compound & space group & functional & result \\
\hline
Hg4SSe2Te & P3m1 & r²SCAN & volume 30.2 Å³/atom \\
Ti$_{2}$RuCu & P4/mmm & MACE-MPA-0 (machine-learned potential) & volume 14.4 Å³/atom \\
LaLuO3 & P3m1 & r²SCAN & mean electron mass 1.16 m_e \\
CdHg$_{2}$STe$_{2}$ & P3m1 & MACE-MPA-0 (machine-learned potential) & bulk modulus 36 GPa \\